First-principles data

Task: estimate the PET-OMat-S (machine-learned potential) result for trigonal HfNbRuN3 (space group P312, no. 149).
Answer: G_H 81.73 GPa, E_Hill 222.4 GPa, elastic tensor component C11 339.9 GPa, elastic tensor component C12 194.4 GPa, elastic tensor component C13 215.3 GPa and elastic tensor component C33 509.8 GPa